Calculated properties

In3GaTe2SeS (space group Cm)
functional: r2SCAN+D3(BJ)
harmonic mean of the directional hole effective masses: 0.311 m₀
highest phonon frequency at q = 0 for the cell used in the calculation: 287.4 cm-1
energy relative to the composition-weighted average of In3GaTe2Se2 and In3GaTe2S2 in their Cm forms: -2.512 meV/atom

Be2CdZnTe4 (space group P3m1, #156)
functional: r2SCAN+D3(BJ)
harmonic mean of the directional hole effective masses: 0.376 m₀

BaHgSe2 (space group Amm2, #38)
functional: DFT (PBEsol)
harmonic mean of the directional hole effective masses: 0.689 m₀
arithmetic mean of the Voigt and Reuss shear moduli: 16.17 GPa
E_VRH: 42.09 GPa
Poisson's ratio (Hill): 0.301
longitudinal acoustic velocity (polycrystalline average): 2.894 km/s

RbAgZnS2 (space group C2/c, #15)
functional: PBEsol+D3(BJ)
harmonic mean of the directional hole effective masses: 0.417 m₀

Na4Be4AsP3 (space group I4mm, #107)
functional: DFT (PBEsol)
harmonic mean of the directional hole effective masses: 0.339 m₀
arithmetic mean of the Voigt and Reuss shear moduli: 36.49 GPa
E_VRH: 88.43 GPa
highest phonon frequency at q = 0 for the cell used in the calculation: 580.1 cm-1
energy relative to the composition-weighted average of NaBeP and NaBeAs in their P4/nmm forms: 1.755 meV/atom
Poisson's ratio (Hill): 0.212

ZnCdHfO4 (space group Amm2, #38)
functional: r2SCAN+D3(BJ)-ATM
remark: doubtful
harmonic mean of the directional hole effective masses: 1.714 m₀

NaScRuH6 (space group F-43m, #216)
functional: r2SCAN+SOC
harmonic mean of the directional hole effective masses: 4.995 m₀

InGa3TeSeS2 (space group Cm, #8)
functional: PBEsol+D3(BJ)
harmonic mean of the directional hole effective masses: 0.171 m₀
energy relative to the composition-weighted average of Ga4TeSeS2 and In4TeSeS2 in their Cm forms: 17.28 meV/atom

LiZrIrSn (space group F-43m)
functional: DFT (PBEsol)
harmonic mean of the directional hole effective masses: 0.663 m₀
arithmetic mean of the Voigt and Reuss shear moduli: 79.03 GPa
E_VRH: 202.1 GPa
elastic stiffness coefficient c11: 220.7 GPa
elastic stiffness coefficient c12: 118.0 GPa

La4C4SO3 (space group Cm, #8)
functional: r2SCAN meta-GGA
remark: doubtful
harmonic mean of the directional hole effective masses: 1.626 m₀

KSnSeS2 (space group P1, #1)
functional: DFT-LDA
harmonic mean of the directional hole effective masses: 1.415 m₀
energy relative to the composition-weighted average of KSnS3 and KSnSe3 in their P-1 forms: 9.234 meV/atom

CsCdAs (space group P4/nmm, #129)
functional: r2SCAN meta-GGA
harmonic mean of the directional hole effective masses: 0.457 m₀